Computed values

LaMgNi8B2 in P6/mmm / r²SCAN / imaginary part of the dielectric constant due to interband transitions at 3 eV: 10 / imaginary part of the dielectric constant due to interband transitions at 5 eV: 8.3
Sr2Cu3Ga5 in P-4m2 / r²SCAN / imaginary part of the dielectric constant due to interband transitions at 0.5 eV: 36 / imaginary part of the dielectric constant due to interband transitions at 0.75 eV: 36 / imaginary part of the dielectric constant due to interband transitions at 1 eV: 43 / imaginary part of the dielectric constant due to interband transitions at 1.25 eV: 32 / imaginary part of the dielectric constant due to interband transitions at 1.5 eV: 28 / imaginary part of the dielectric constant due to interband transitions at 2 eV: 21
Ba2RhAuGe in P4/nmm / r²SCAN / imaginary part of the dielectric constant due to interband transitions at 0.5 eV: 52 / imaginary part of the dielectric constant due to interband transitions at 0.75 eV: 36 / imaginary part of the dielectric constant due to interband transitions at 1 eV: 23 / imaginary part of the dielectric constant due to interband transitions at 1.25 eV: 19 / imaginary part of the dielectric constant due to interband transitions at 1.5 eV: 14 / imaginary part of the dielectric constant due to interband transitions at 2 eV: 9.7
MgAuIn2 in Cmcm / r²SCAN / imaginary part of the dielectric constant due to interband transitions at 0.5 eV: 46 / imaginary part of the dielectric constant due to interband transitions at 0.75 eV: 49 / imaginary part of the dielectric constant due to interband transitions at 1 eV: 48 / imaginary part of the dielectric constant due to interband transitions at 1.25 eV: 42 / imaginary part of the dielectric constant due to interband transitions at 1.5 eV: 43 / imaginary part of the dielectric constant due to interband transitions at 2 eV: 35
LaMgZnGa2 in I-4m2 / r²SCAN / imaginary part of the dielectric constant due to interband transitions at 3 eV: 16 / imaginary part of the dielectric constant due to interband transitions at 5 eV: 7.1
ScRh3B2 in P6/mmm / r²SCAN / imaginary part of the dielectric constant due to interband transitions at 0.5 eV: 36 / imaginary part of the dielectric constant due to interband transitions at 0.75 eV: 37 / imaginary part of the dielectric constant due to interband transitions at 1 eV: 23 / imaginary part of the dielectric constant due to interband transitions at 1.25 eV: 21 / imaginary part of the dielectric constant due to interband transitions at 1.5 eV: 16 / imaginary part of the dielectric constant due to interband transitions at 2 eV: 16
NbGaSi in Cmcm / r²SCAN / imaginary part of the dielectric constant due to interband transitions at 3 eV: 21 / imaginary part of the dielectric constant due to interband transitions at 5 eV: 16
Sc3PdAu2In3 in P-62m / r²SCAN / imaginary part of the dielectric constant due to interband transitions at 0.5 eV: 9.8 / imaginary part of the dielectric constant due to interband transitions at 0.75 eV: 20 / imaginary part of the dielectric constant due to interband transitions at 1 eV: 30 / imaginary part of the dielectric constant due to interband transitions at 1.25 eV: 30 / imaginary part of the dielectric constant due to interband transitions at 1.5 eV: 26 / imaginary part of the dielectric constant due to interband transitions at 2 eV: 28
SmCuPb in P63mc / r²SCAN / imaginary part of the dielectric constant due to interband transitions at 0.5 eV: 1.3 / imaginary part of the dielectric constant due to interband transitions at 0.75 eV: 8.0 / imaginary part of the dielectric constant due to interband transitions at 1 eV: 24 / imaginary part of the dielectric constant due to interband transitions at 1.25 eV: 20 / imaginary part of the dielectric constant due to interband transitions at 1.5 eV: 19 / imaginary part of the dielectric constant due to interband transitions at 2 eV: 31
ScMoAl2 in Immm / r²SCAN / imaginary part of the dielectric constant due to interband transitions at 3 eV: 21 / imaginary part of the dielectric constant due to interband transitions at 5 eV: 8.4
La2Ni5Zn2 in R-3m / r²SCAN / imaginary part of the dielectric constant due to interband transitions at 0.5 eV: 90 / imaginary part of the dielectric constant due to interband transitions at 0.75 eV: 66 / imaginary part of the dielectric constant due to interband transitions at 1 eV: 46 / imaginary part of the dielectric constant due to interband transitions at 1.25 eV: 42 / imaginary part of the dielectric constant due to interband transitions at 1.5 eV: 32 / imaginary part of the dielectric constant due to interband transitions at 2 eV: 20
PrCuCd in P-62m / r²SCAN / imaginary part of the dielectric constant due to interband transitions at 3 eV: 9.1 / imaginary part of the dielectric constant due to interband transitions at 5 eV: 6.5
Zr4InC2Se in P-6m2 / r²SCAN / imaginary part of the dielectric constant due to interband transitions at 0.5 eV: 39 / imaginary part of the dielectric constant due to interband transitions at 0.75 eV: 34 / imaginary part of the dielectric constant due to interband transitions at 1 eV: 36 / imaginary part of the dielectric constant due to interband transitions at 1.25 eV: 25 / imaginary part of the dielectric constant due to interband transitions at 1.5 eV: 17 / imaginary part of the dielectric constant due to interband transitions at 2 eV: 17
D022-TiGa3 / r²SCAN / imaginary part of the dielectric constant due to interband transitions at 3 eV: 24 / imaginary part of the dielectric constant due to interband transitions at 5 eV: 14
Ca3Rh4P4 in Immm / r²SCAN / imaginary part of the dielectric constant due to interband transitions at 3 eV: 8.6 / imaginary part of the dielectric constant due to interband transitions at 5 eV: 5.8
MgIrPd2B in P4/mmm / r²SCAN / imaginary part of the dielectric constant due to interband transitions at 0.5 eV: 29 / imaginary part of the dielectric constant due to interband transitions at 0.75 eV: 35 / imaginary part of the dielectric constant due to interband transitions at 1 eV: 45 / imaginary part of the dielectric constant due to interband transitions at 1.25 eV: 37 / imaginary part of the dielectric constant due to interband transitions at 1.5 eV: 37 / imaginary part of the dielectric constant due to interband transitions at 2 eV: 28